First-principles data

ordered In₀.₂₅Ga₀.₇₅Te₀.₅S₀.₅ (space group P3m1, trigonal), +1.12% shear, axes [11̄00] and [112̄0]
functional: PET-MAD-S 1.6+D3(BJ) (machine-learned potential)
remark: without LO-TO splitting
highest phonon wavenumber at q = 0 (without LO–TO splitting): 311 cm^-1

sulfuric anhydride (space group P2₁/c, monoclinic), +1% (010) biaxial strain
functional: rVV10
remark: without LO-TO splitting
highest phonon wavenumber at q = 0 (without LO–TO splitting): 1428 cm^-1

HfNbSe₂Te₂ (space group P3̄m1, trigonal)
functional: r2SCAN+rVV10
remark: without LO-TO splitting
highest phonon wavenumber at q = 0 (without LO–TO splitting): 259 cm^-1

Te2Se (space group R3m), at 0.5 GPa
functional: PET-MAD-S 1.6+D3(BJ) (machine-learned potential)
remark: without LO-TO splitting
highest phonon wavenumber at q = 0 (without LO–TO splitting): 222 cm^-1

FrLiHgS₂ (space group I4̄m2, tetragonal)
functional: r²SCAN
remark: without LO-TO splitting
highest phonon wavenumber at q = 0 (without LO–TO splitting): 292 cm^-1

ordered KGaS₁.₅Te₀.₅ (space group P3m1, trigonal), external pressure of 1 GPa
functional: rVV10
remark: without LO-TO splitting
highest phonon wavenumber at q = 0 (without LO–TO splitting): 272 cm^-1

PtSn₃S₈ (space group R3̄m, rhombohedral)
functional: PBEsol
remark: without LO-TO splitting
highest phonon wavenumber at q = 0 (without LO–TO splitting): 337 cm^-1

PbCdSn₂Se₄ (space group P2/m, monoclinic), +0.8% (001) biaxial strain
functional: PBEsol
remark: without LO-TO splitting
highest phonon wavenumber at q = 0 (without LO–TO splitting): 151 cm^-1

Ca2O2Cl3 (space group C2/m), -3% uniaxial strain along [100]
functional: PBEsol
remark: without LO-TO splitting
highest phonon wavenumber at q = 0 (without LO–TO splitting): 1143 cm^-1

La₂CuC (space group Immm, orthorhombic)
functional: PBEsol
remark: without LO-TO splitting
highest phonon wavenumber at q = 0 (without LO–TO splitting): 686 cm^-1

TaPtCu₄ (space group F4̄3m, cubic)
functional: EAM (force field)
remark: without LO-TO splitting
highest phonon wavenumber at q = 0 (without LO–TO splitting): 407 cm^-1

LaPdSi (space group P6̄m2, hexagonal), -2.4% [11̄00] uniaxial strain
functional: HSE06
remark: without LO-TO splitting
highest phonon wavenumber at q = 0 (without LO–TO splitting): 311 cm^-1

B33 NiTi (space group Cmcm, orthorhombic), -0.5% (001) biaxial strain
functional: HSE06
remark: without LO-TO splitting
highest phonon wavenumber at q = 0 (without LO–TO splitting): 262 cm^-1

ordered ZnSe₀.₅Te₀.₅ (space group R3̄m, rhombohedral)
functional: PET-MAD-S 1.6 (machine-learned potential)
remark: without LO-TO splitting
highest phonon wavenumber at q = 0 (without LO–TO splitting): 166 cm^-1

trifluorosilane (space group Cmc2₁, orthorhombic), external pressure of 6 GPa
functional: HSE06+D3
remark: without LO-TO splitting
highest phonon wavenumber at q = 0 (without LO–TO splitting): 2469 cm^-1

Ni₃InSn₂ (space group P6/mmm, hexagonal), +1.5% (0001) biaxial strain
functional: SG4
remark: without LO-TO splitting
highest phonon wavenumber at q = 0 (without LO–TO splitting): 256 cm^-1

YOs₂Al₂B (space group P4/mmm, tetragonal)
functional: r²SCAN
remark: without LO-TO splitting
highest phonon wavenumber at q = 0 (without LO–TO splitting): 653 cm^-1

Ga₂AlAsSb₂ (space group P3m1, trigonal), +0.75% [0001] uniaxial strain
functional: HSE06
remark: without LO-TO splitting
highest phonon wavenumber at q = 0 (without LO–TO splitting): 334 cm^-1

Hf₂TiGeO₈ (space group C222, orthorhombic)
functional: r²SCAN
remark: without LO-TO splitting
highest phonon wavenumber at q = 0 (without LO–TO splitting): 857 cm^-1

Cd₂Al₂Se₅ (space group P3̄m1, trigonal)
functional: HSE06+D3
remark: without LO-TO splitting
highest phonon wavenumber at q = 0 (without LO–TO splitting): 473 cm^-1

SNF (space group P4̄2₁c, tetragonal)
functional: PET-MAD-S 1.6+D3(BJ) (machine-learned potential)
remark: without LO-TO splitting
highest phonon wavenumber at q = 0 (without LO–TO splitting): 1146 cm^-1

V₂Pt (space group Fmmm, orthorhombic)
functional: PET-OMat-S (machine-learned potential)
remark: without LO-TO splitting
highest phonon wavenumber at q = 0 (without LO–TO splitting): 309 cm^-1

Bi₃AlSe₆ (space group R3m, rhombohedral)
functional: r2SCAN+D3(BJ)
remark: without LO-TO splitting
highest phonon wavenumber at q = 0 (without LO–TO splitting): 304 cm^-1

BeCd3O4 (space group I-42m), on the lattice of BeZn3O4
functional: r²SCAN
remark: without LO-TO splitting
highest phonon wavenumber at q = 0 (without LO–TO splitting): 1020 cm^-1